DFT results

polar orthorhombic (Pca21) ZrO2 with Sc on 6.25% of the cation sites and W on 3.12% of the cation sites, stress-free, one quasi-random Zr29Sc2WO64 cell, single domain, axis 1 the long one and 3 along the polarization as counted from fluorite | r2SCAN+rVV10 (remark: not checked against measurements) | piezoelectric stress constant e33 -1.77 C/m² | piezoelectric stress constant e31 -2.04 C/m² | piezoelectric stress constant e32 -2.00 C/m² | piezoelectric stress constant e15 -0.31 C/m² | piezoelectric stress constant e24 0.71 C/m²
Sn-substituted Pca2₁ ZrO2, 6.25% of cation sites, (001) film at -2% biaxial strain, one quasi-random Zr30Sn2O64 cell, single domain, axis 1 the long one and 3 along the polarization as counted from fluorite | r2SCAN (remark: not checked against measurements) | piezoelectric stress constant e33 -1.02 C/m² | piezoelectric stress constant e31 -1.46 C/m² | piezoelectric stress constant e32 -2.03 C/m² | piezoelectric stress constant e15 -0.18 C/m² | piezoelectric stress constant e24 0.76 C/m²
polar orthorhombic (Pca21) Hf0.5Zr0.5O2 with Li on 6.25% of the cation sites and compensating vacancies on 4.69% of the O sites, stress-free, one quasi-random Hf15Zr15Li2O61 cell, single domain, axis 1 the long one and 3 along the polarization as counted from fluorite | r2SCAN (remark: not checked against measurements; the polar phase is strongly distorted; functionals disagree widely) | piezoelectric stress constant e33 -0.02 C/m²
polar orthorhombic (Pca21) Hf0.75Zr0.25O2 with Mg on 3.12% of the cation sites and compensating vacancies on 1.56% of the O sites, stress-free, one quasi-random Hf23Zr8MgO63 cell, single domain, axis 1 the long one and 3 along the polarization as counted from fluorite | HSE06 (remark: not checked against measurements) | piezoelectric stress constant e33 -1.19 C/m² | piezoelectric stress constant e31 -1.75 C/m² | piezoelectric stress constant e32 -1.46 C/m² | piezoelectric stress constant e15 -0.30 C/m² | piezoelectric stress constant e24 0.54 C/m²
orthorhombic Pca2_1 ZrO2:Sr (3.12% of cation sites) with compensating vacancies on 1.56% and additional uncompensated vacancies on 3.12% of the O sites, stress-free, one quasi-random Zr31SrO61 cell, single domain, axis 1 the long one and 3 along the polarization as counted from fluorite | r2SCAN+rVV10 (remark: not checked against measurements) | piezoelectric stress constant e33 -1.89 C/m² | piezoelectric stress constant e31 -1.17 C/m² | piezoelectric stress constant e32 -1.78 C/m² | piezoelectric stress constant e15 -0.16 C/m² | piezoelectric stress constant e24 0.66 C/m²
La,V-codoped polar orthorhombic HfO2 (Pca2₁) with 9.38% La and 9.38% V on the cation sites, stress-free, one quasi-random Hf26La3V3O64 cell, single domain, axis 1 the long one and 3 along the polarization as counted from fluorite | r2SCAN+rVV10 (remark: not checked against measurements; the polar phase is strongly distorted) | piezoelectric stress constant e33 -2.35 C/m² | piezoelectric stress constant e31 -4.62 C/m² | piezoelectric stress constant e32 -2.59 C/m² | piezoelectric stress constant e15 -0.51 C/m² | piezoelectric stress constant e24 0.71 C/m²
orthorhombic Pca2₁ ZrO2 with Ce on 12.5% of cation sites, the dopants ordered in consecutive neighbouring cation planes perpendicular to the polar phase's a axis, stress-free, Zr28Ce4O64 cell, single domain, axis 1 the long one and 3 along the polarization as counted from fluorite | HSE06 (remark: not checked against measurements) | piezoelectric stress constant e33 -1.71 C/m² | piezoelectric stress constant e31 -1.98 C/m² | piezoelectric stress constant e32 -1.99 C/m² | piezoelectric stress constant e15 -0.28 C/m² | piezoelectric stress constant e24 0.64 C/m²
orthorhombic Pca2_1 ZrO2:Mg (3.12% of cation sites) with compensating vacancies on 1.56% and additional uncompensated vacancies on 1.56% of the O sites, stress-free, one quasi-random Zr31MgO62 cell, single domain, axis 1 the long one and 3 along the polarization as counted from fluorite | HSE06 (remark: not checked against measurements) | piezoelectric stress constant e33 -1.36 C/m² | piezoelectric stress constant e31 -1.67 C/m² | piezoelectric stress constant e32 -1.59 C/m² | piezoelectric stress constant e15 -0.26 C/m² | piezoelectric stress constant e24 0.66 C/m²
polar orthorhombic (Pca21) Hf0.25Zr0.75O2 with La on 6.25% of the cation sites and compensating vacancies on 1.56% of the O sites, stress-free, one quasi-random Zr23Hf7La2O63 cell, single domain, axis 1 the long one and 3 along the polarization as counted from fluorite | r2SCAN (remark: not checked against measurements) | piezoelectric stress constant e33 -1.45 C/m² | piezoelectric stress constant e31 -1.92 C/m² | piezoelectric stress constant e32 -1.86 C/m² | piezoelectric stress constant e15 -0.39 C/m² | piezoelectric stress constant e24 0.62 C/m²
polar orthorhombic (Pca21) Hf0.25Zr0.75O2 with Gd on 6.25% of the cation sites and compensating vacancies on 1.56% of the O sites, stress-free, one quasi-random Zr23Hf7Gd2O63 cell, single domain, axis 1 the long one and 3 along the polarization as counted from fluorite | r2SCAN (remark: not checked against measurements) | piezoelectric stress constant e33 -1.38 C/m² | piezoelectric stress constant e31 -1.63 C/m² | piezoelectric stress constant e32 -1.73 C/m² | piezoelectric stress constant e15 -0.25 C/m² | piezoelectric stress constant e24 0.66 C/m²
polar orthorhombic (Pca21) HfO2 with Lu on 6.25% of the cation sites and compensating vacancies on 1.56% of the O sites, (111) film at +2% biaxial strain, one quasi-random Hf30Lu2O63 cell, single domain, axis 1 the long one and 3 along the polarization as counted from fluorite | LDA (remark: not checked against measurements) | piezoelectric stress constant e33 -1.15 C/m² | piezoelectric stress constant e31 -1.57 C/m² | piezoelectric stress constant e32 -1.38 C/m² | piezoelectric stress constant e15 -0.20 C/m² | piezoelectric stress constant e24 0.75 C/m²
Ca-Nb co-doped wurtzite GaN with 8.33% Ca and 4.17% Nb on the cation sites, stress-free, one quasi-random Ga42Ca4Nb2N48 cell, single domain | r2SCAN (remark: not checked against measurements) | piezoelectric stress constant e33 0.94 C/m² | piezoelectric stress constant e31 -0.40 C/m² | piezoelectric stress constant e15 -0.27 C/m² | e31,eff of a substrate-clamped thin film -0.72 C/m²
polar orthorhombic (Pca21) Hf0.25Zr0.75O2 with Sc on 12.5% of the cation sites and compensating vacancies on 3.12% of the O sites, stress-free, one quasi-random Zr21Hf7Sc4O62 cell, single domain, axis 1 the long one and 3 along the polarization as counted from fluorite | PBEsol (remark: not checked against measurements; functionals disagree widely) | piezoelectric stress constant e33 -0.27 C/m²
ZrO2 in the polar orthorhombic Pca2_1 structure with Y replacing 3.12% and Gd replacing 3.12% of the cations, charge-balanced by vacancies on 1.56% of the O sites, stress-free, one quasi-random Zr30YGdO63 cell, single domain, axis 1 the long one and 3 along the polarization as counted from fluorite | r2SCAN+rVV10 (remark: not checked against measurements) | piezoelectric stress constant e33 -1.59 C/m² | piezoelectric stress constant e31 -1.33 C/m² | piezoelectric stress constant e32 -1.84 C/m² | piezoelectric stress constant e15 -0.19 C/m² | piezoelectric stress constant e24 0.69 C/m²